Computed values

## La₃Pd₃Ag₃Al₅Ga (No. 8), two dopants in close proximity
PET-OMat-S (machine-learned potential) results
pair interaction energy (negative = attractive): 0.002 eV

## V₂RuIrRh₈ (No. 12)
hybrid DFT (HSE06) results
computed band-gap energy: 0.00 eV

## TiRuFeAl (No. 216)
DFT (PBEsol) results
density of states within about 0.2 eV of the Fermi energy: 0.916 states/eV per atom
avg. Fermi velocity vF: 2.504 10⁵ m/s
degree of spin polarisation around EF: -54.45 %
modulus of rigidity (Hill average): 100.9 GPa
polycrystalline Young's modulus (Hill): 260.6 GPa
elastic stiffness constant C11: 332.4 GPa

## B₄As₃P (No. 186)
hybrid DFT (HSE06) results
formation enthalpy: -0.20 eV atom⁻¹

## YSc₂Te₄ (001) (No. 12), 12.8 Å thick layer
DFT (PBEsol) results
density of states within about 0.2 eV of the Fermi energy: 0.583 states/eV per atom

## Ni₂B (No. 140)
AM05 results
density of states within about 0.4 eV of the Fermi energy: 0.654 states/eV per atom

## Si4Se3S (P1)
DFT-LDA results
computed band-gap energy: 0.36 eV

## ZrTi₃Nb₃ (110) (No. 11), 7.7 Å thick layer
hybrid DFT (HSE06) results
E_vac − EF: 3.52 eV

## ScNi₂Al₂ (No. 129)
DFT (r2SCAN) results
density of states within about 0.4 eV of the Fermi energy: 0.627 states/eV per atom

## Sr₂MgGa₂As₄ (No. 12)
DFT (PBEsol) results
density of states within about 0.4 eV of the Fermi energy: 0.175 states/eV per atom

## Pt₂In₃ (No. 164), bismuth substituting for indium (6-fold site), 1 of 18 replaced
DFT (PBEsol) results
cell parameter a: 4.581 Å
cell parameter along the c axis: 5.550 Å
mean dopant-site bond length (CN = 6): 2.898 Å
volumetric strain based on volume per atom: 1.818 %

## Pd₄MgAl₃ (No. 229)
DFT (r2SCAN) results
ρ: 7.607 g/cc
mean NN distance: 2.660 Å
cell parameter a: 6.143 Å
average bond length from Al to its 8 closest atoms: 2.660 Å
average bond length from Mg to its 8 closest atoms: 2.660 Å

## CdIn₂O₄ (No. 141), thallium substituting for cadmium, 1 of 4 replaced
r²SCAN+D3(BJ)-ATM results
substitution energy E_sub: 1.52 eV

## SrTiSb₂ (112̄0) (No. 166), 8.2 Å thick layer
DFT (PBEsol) results
density of states within about 0.2 eV of the Fermi energy: 0.489 states/eV per atom

## KLaFe2O6 (P4/mmm), neutral O vacancy (site 2 of 3), 40-atom cell
HISS results
cell spin magnetic moment: 34 μ_B
highest spin magnetic moment among all atomic sites: 3.954 μ_B

## Fe₃Ir (No. 59)
optB88-vdW results
remark: doubtful: it includes the strain energy of another functional's geometry
formation enthalpy: 0.00 eV atom⁻¹

## Ge7C (R3m), neutral C vacancy, under -1.6% of biaxial strain in the (111) plane, 32-atom cell
SCAN results
density of states within about 0.4 eV of the Fermi energy: 0.290 states/eV per atom

## RuO2 (C2/m), (001) surface, 10.8 Å film
DFT (PBEsol) results
surface formation energy: 1.04 J/m²

## Sc₂CS (No. 194), arsenic substituting for sulfur, 1 of 8 replaced
MS-B86bl results
density of states within about 0.4 eV of the Fermi energy: 0.143 states/eV per atom

## ordered Ba₁.₅Ca₀.₅Pt₃Cu (No. 160)
DFT (r2SCAN) results
average volume per atom: 20.2 Å³/atom

## CaAl2Si2-type BaMg₂As₂ (112̄0) (No. 164), 8.9 Å thick layer
DFT-LDA results
remark: doubtful: it includes the strain energy of another functional's geometry
surface formation energy: 0.87 J/m²

## ordered Sb₂AsTe₀.₅S₁.₅ (No. 8)
r²SCAN+D3(BJ) results
avg. NN distance (S): 2.455 Å
avg. NN distance (Te): 2.829 Å

## Ta₄CoP (101) (No. 124), 3.8 Å thick layer
hybrid DFT (HSE06) results
E_vac − EF: 4.10 eV

## V₅Al₃ (100) (No. 139), 7.3 Å thick layer
HISS results
computed band-gap energy: 0.00 eV

## PtPd₃Ni₄ (100) (No. 139), 5.7 Å thick layer
r²SCAN+rVV10 results
remark: doubtful: it includes the strain energy of another functional's geometry
surface formation energy: 2.33 J/m²

## Y₃Sb₂Se (112̄0) (No. 164), 8.5 Å thick layer
HISS+SOC results
computed band-gap energy: 0.00 eV

## Bi2Sb4Se3Te6 (P3m1), neutral Te vacancy (site 1 of 6), 45-atom cell, from the pure elements
rVV10 results
formation enthalpy: 1.52 eV

## IrF3 (R-3c)
HISS+SOC results
computed band-gap energy: 4.21 eV

## BaCuO₂ (No. 152), neutral missing oxygen atom, 36 atoms/cell
DFT (PBEsol) results
density of states within about 0.4 eV of the Fermi energy: 0.576 states/eV per atom

## MgSnCoF6 (P312), (11-20) surface, 8.0 Å film
r²SCAN+rVV10 results
remark: doubtful: it includes the strain energy of another functional's geometry
surface formation energy: 0.54 J/m²

## ordered PbSe₀.₇₅Te₀.₂₅ (001) (No. 11), 10.1 Å thick layer
hybrid DFT (HSE06) results
computed lowest direct band-gap energy E_dir: 1.524 eV

## Tl₂PbHfS₄ (No. 15), neutral missing thallium atom, 32-atom cell, chemical potentials of the pure elements
DFT (PBEsol) results
formation enthalpy: 1.22 eV